Calculated properties

HSE06 on r²SCAN geometries predicts that an O atom (neighbours In at 2.08 Å (which has 5 O), In at 2.14 Å (5 O), In at 2.20 Å (6 O); 2.54 Å from the defect) at interstitial H (charge -1; as H on metal; nearest metals In at 1.9 Å, In at 1.9 Å, In at 2.4 Å, Zn at 2.7 Å and In at 3.0 Å) in a-InGaZnO (In:Ga:Zn = 10:1:1) (remark: such values missed their lab check; a learned potential made the glass; usually not the lowest form at this charge) has a ¹⁷O NMR quadrupolar coupling parameter C_Q of 5.41 MHz and a ηQ of 0.08.

r²SCAN ΔSCF on HSE06 geometries predicts that a Ga atom (bonded to 4 N at 1.84 to 1.97 Å; 1.8 Å from the defect's centre; 1.5 Å into the GaN from the interface at the N face (000-1) of GaN) at an N dangling bond (backed by three Ga) (charge -1; 1.0 Å into the GaN from the interface at the N face (000-1) of GaN) in a stack of SiO2/GaN system (polar GaN orientations) (remark: atoms' shifts narrowly missed their lab check; one small model of the interface) has a defect-induced shift in the Ga 2p binding energy of the same atom of -1.03 eV.

r²SCAN+rVV10 predicts that Pca2₁ Hf0.5Zr0.5O2 with 6.25% Ga on cation sites, compensated by vacancies on 1.56% of O sites ((001)-oriented film at +2% epitaxial strain, biaxial, one Hf15Zr15Ga2O63 special quasirandom structure, uniform switching through the t-phase) (remark: the tetragonal structure is distorted) has a transition-state volume per cation of 34.47 Å3 and a calculated energy band gap (at the transition state) of 3.92 eV.

HSE06 + one-dimensional multiphonon theory gives Sb on Si's site in beta-Si3N4 (P63/m) (net spin 0 μB at charge +1 and 1 μB at charge 0) (remark: one charge is never the lowest (negative U); such values missed their lab check badly, and real capture can be far faster) a direct multiphonon hole capture cross-section at 300 K, charge state 0 of 4.3e-23 cm², a direct multiphonon hole capture cross-section at 150 K, charge state 0 of 9.9e-24 cm², a direct multiphonon hole capture cross-section at 450 K, charge state 0 of 2.7e-22 cm², a nonradiative hole capture coefficient at 300 K, direct multiphonon emission, for a centre initially in charge state 0 of 5e-16 cm³/s and an activation energy of the hole capture cross section near 300 K for charge state 0 of 0.09 eV.